{"compound": "orthorhombic ThNi2", "space_group": "Cmmm", "system": "(111) surface plane, without spin polarization", "method": "r²SCAN", "WF [eV]": 3.33}